Simulation summary

formula  symmetry  system  method  remark  surface energy per unit area [J/m²]
CoPtCu  P3m1  (11-20) surface, 4.0 Å film  MACE-MPA-0 (machine-learned potential)  -  1.9
tetragonal RuCuAl2  P4/mmm, no. 123  (110) surface plane, 8.6 Å thick film  PET-OMat-S (machine-learned potential)  -  1.7
WN  P63mc  (10-10) surface, 5.0 Å film  GGA-PBEsol  -  1.4
orthorhombic W2MoSi6  C222, no. 21  (001) surface plane, 13.2 Å thick film  GGA-PBE  doubtful: it includes the strain energy of another functional's geometry  2.0
B19 WIr  Pmma, no. 51  (100) surface plane, 8.9 Å thick film  LDA  doubtful: it includes the strain energy of another functional's geometry  3.5
orthorhombic YScInN3  Imm2, no. 44  (010) surface plane, 9.5 Å thick film  PET-OMAD-S (machine-learned potential)  -  1.0
Pb2OFCl  Cmme  (110) surface, 10.6 Å film  GGA-PBEsol  doubtful: it includes the strain energy of another functional's geometry  0.4
InAlAsSb  P3m1  (11-20) surface, 4.3 Å film  GGA-PBEsol  -  0.5
Zn5S2Se3  I-4m2  (100) surface, 4.0 Å film  PBE+D4  doubtful: it includes the strain energy of another functional's geometry  0.5
monoclinic PdNi3GeSi  P21/m, no. 11  (010) surface plane, 5.6 Å thick film  LDA  -  2.3
half-Heusler MgCuBi  -  (110) surface plane, 11.2 Å thick film  GGA-PBEsol  -  0.7
tetragonal RhAuPb4  I422, no. 97  (100) surface plane, 7.0 Å thick film  GGA-PBE  doubtful: it includes the strain energy of another functional's geometry  0.5
tetragonal In2MoO6  P42/mnm, no. 136  (001) surface plane, 14.4 Å thick film  GGA-PBE  -  1.1
AuCu3-type LaBi3  -  (111) surface plane, 11.6 Å thick film  r²SCAN  doubtful: it includes the strain energy of another functional's geometry  0.5
orthorhombic HFeSe2  Pnma, no. 62  (100) surface plane, 6.0 Å thick film  SevenNet-0 (machine-learned potential)  -  0.2
orthorhombic HfSi2  Fddd, no. 70  (100) surface plane, 5.0 Å thick film  PET-MAD-S 1.6 (machine-learned potential)  -  2.0